N1 W1 (space group Cm) by HSE06 → density of states N(E) averaged over approximately E_F ± 0.2 eV 0.092 states/eV per atom
Co1 I1 Te1 (space group Pmmn), at 1 GPa by LDA → density of states N(E) averaged over approximately E_F ± 0.2 eV 0.541 states/eV per atom
Ag1 Pt8 (space group I4/mmm) by vdW-DF3-opt1 → density of states N(E) averaged over approximately E_F ± 0.2 eV 1.506 states/eV per atom
rock-salt TiN, biaxial ε_∥ = -1.2%, (111) plane by HSE06 → density of states N(E) averaged over approximately E_F ± 0.2 eV 0.315 states/eV per atom, ⟨v_F⟩ 9.326 10⁵ m/s, total energy per atom referenced to zero strain 5.506 meV per atom, average in-plane stress (σ_xx + σ_yy)/2 (tensile > 0) -7.954 GPa
CuInTe2 (space group R3m) by LAK → density of states N(E) averaged over approximately E_F ± 0.2 eV 0.069 states/eV per atom
C1 Ge3 Si2 Sn2 (space group Amm2), at 8 GPa by PBEsol → density of states N(E) averaged over approximately E_F ± 0.2 eV 0.175 states/eV per atom
Ag2 Ca3 Ga1 (space group P4/mmm) by optB86b-vdW → density of states N(E) averaged over approximately E_F ± 0.2 eV 0.614 states/eV per atom
Y2LiSi2 (space group P4/mbm) by LDA → density of states N(E) averaged over approximately E_F ± 0.2 eV 0.548 states/eV per atom
Mg4PdAl (space group I422) by r²SCAN → density of states N(E) averaged over approximately E_F ± 0.2 eV 0.301 states/eV per atom, direction-averaged ω_p 5.800 eV, Drude plasma frequency for light polarized in the basal plane 5.935 eV, ħω_p,c 5.521 eV, orientation-averaged ρλ product 13.99 10⁻¹⁶ Ω m², basal-plane ρλ 13.32 10⁻¹⁶ Ω m²
WMnNiAl (space group F-43m) by AM05+SOC → density of states N(E) averaged over approximately E_F ± 0.2 eV 1.167 states/eV per atom
Cu1 Ga2 Rh4 Y1 (space group P4/mmm) by PBEsol → density of states N(E) averaged over approximately E_F ± 0.2 eV 0.469 states/eV per atom, VRH shear modulus G 69.34 GPa, Hill Young's modulus E_H 184.7 GPa, second-order elastic constant C11 284.8 GPa, second-order elastic constant C12 117.9 GPa, second-order elastic constant C13 145.8 GPa
Ti2AlC (space group R3m) by WC → density of states N(E) averaged over approximately E_F ± 0.2 eV 0.357 states/eV per atom, ⟨v_F⟩ 4.051 10⁵ m/s
C54 TiSi₂ (space group Fddd), uniaxial strain ε = +1.2% along [001] by SCAN+rVV10 → density of states N(E) averaged over approximately E_F ± 0.2 eV 0.355 states/eV per atom, applied uniaxial stress (σ > 0 for tension) 4.354 GPa
O1 Sc1 (space group P6₃/mmc) by PBEsol → density of states N(E) averaged over approximately E_F ± 0.2 eV 0.314 states/eV per atom, direction-averaged ω_p 4.513 eV, Drude plasma frequency for light polarized in the basal plane 2.973 eV, ħω_p,c 6.589 eV, orientation-averaged ρλ product 13.29 10⁻¹⁶ Ω m², basal-plane ρλ 31.65 10⁻¹⁶ Ω m²
Al3 Au1 Mg2 (space group R-3m) by M06-SX → density of states N(E) averaged over approximately E_F ± 0.2 eV 0.254 states/eV per atom
Ag2 Ba1 Rh1 (space group R-3m) by HSE06 → density of states N(E) averaged over approximately E_F ± 0.2 eV 0.385 states/eV per atom, ⟨v_F⟩ 6.627 10⁵ m/s
Au1 Ti1 Zn2 (space group Fm-3m) by HSEsol+SOC → density of states N(E) averaged over approximately E_F ± 0.2 eV 0.554 states/eV per atom, ⟨v_F⟩ 3.730 10⁵ m/s
BaPtInSn2 (space group Imm2) by optB88-vdW → density of states N(E) averaged over approximately E_F ± 0.2 eV 0.442 states/eV per atom
C54 NbSi₂ by HISS → density of states N(E) averaged over approximately E_F ± 0.2 eV 0.177 states/eV per atom
Co1 Ni1 Se2 (space group R-3m) by r²SCAN → density of states N(E) averaged over approximately E_F ± 0.2 eV 0.653 states/eV per atom, ⟨v_F⟩ 2.259 10⁵ m/s, near-E_F spin polarization -64.56 %, largest local spin magnetic moment μ_spin 0.782 Bohr magnetons
Pd1 Ru1 Sc2 (space group Fm-3m) by r2SCAN+SOC → density of states N(E) averaged over approximately E_F ± 0.2 eV 0.347 states/eV per atom, ⟨v_F⟩ 4.881 10⁵ m/s
TiPt2Se5Te (space group Cm), at 6 GPa by HSE06+D3(BJ) → density of states N(E) averaged over approximately E_F ± 0.2 eV 0.092 states/eV per atom
B2 Fe3 Pt1 (space group Fmm2) by PBEsol → density of states N(E) averaged over approximately E_F ± 0.2 eV 0.599 states/eV per atom, near-E_F spin polarization -18.84 %, VRH shear modulus G 89.82 GPa, Hill Young's modulus E_H 241.9 GPa, largest local spin magnetic moment μ_spin 2.112 Bohr magnetons, ν_H 0.346
Nb1 O5 W1 (space group Amm2), using the RuWO₅ cell parameters by r²SCAN → density of states N(E) averaged over approximately E_F ± 0.2 eV 0.350 states/eV per atom
Pb1 Si2 Sn3 (space group Imm2) by r²SCAN → density of states N(E) averaged over approximately E_F ± 0.2 eV 0.045 states/eV per atom
Ag2 La1 Zn1 (space group R-3m) by PBEsol → density of states N(E) averaged over approximately E_F ± 0.2 eV 0.715 states/eV per atom, ⟨v_F⟩ 4.918 10⁵ m/s, VRH shear modulus G 25.40 GPa, Hill Young's modulus E_H 68.02 GPa, second-order elastic constant C11 121.6 GPa, second-order elastic constant C12 63.83 GPa
Sc3Zn2Ga (space group P-3m1), -1.6% biaxial strain in the (0001) plane by HSE06 → density of states N(E) averaged over approximately E_F ± 0.2 eV 0.493 states/eV per atom, total energy per atom referenced to zero strain 6.323 meV per atom, average in-plane stress (σ_xx + σ_yy)/2 (tensile > 0) -3.614 GPa
Al2 Cu1 Ga1 La1 (space group I4mm), biaxial ε_∥ = +3%, (001) plane by PBEsol → density of states N(E) averaged over approximately E_F ± 0.2 eV 0.312 states/eV per atom, total energy per atom referenced to zero strain 13.12 meV per atom, average in-plane stress (σ_xx + σ_yy)/2 (tensile > 0) 3.684 GPa
CrB-type YSi by optPBE-vdW → density of states N(E) averaged over approximately E_F ± 0.2 eV 0.529 states/eV per atom, ⟨v_F⟩ 4.340 10⁵ m/s
Cu4 P2 Sr1 (space group R-3m), using the BaCu₄P₂ cell parameters by r2SCAN+SOC → density of states N(E) averaged over approximately E_F ± 0.2 eV 0.223 states/eV per atom
C1 Si2 Ta2 Y1 (space group P4/mmm), using the YMo₂Si₂C cell parameters by rSCAN → density of states N(E) averaged over approximately E_F ± 0.2 eV 0.395 states/eV per atom
Sr1 Y3 Zn2 (space group P4/mmm), using the SrCa₃Zn₂ cell parameters by PBEsol → density of states N(E) averaged over approximately E_F ± 0.2 eV 1.465 states/eV per atom, direction-averaged ω_p 2.695 eV, Drude plasma frequency for light polarized in the basal plane 3.075 eV, orientation-averaged ρλ product 16.90 10⁻¹⁶ Ω m², basal-plane ρλ 13.06 10⁻¹⁶ Ω m², (ρλ)_c 41.03 10⁻¹⁶ Ω m²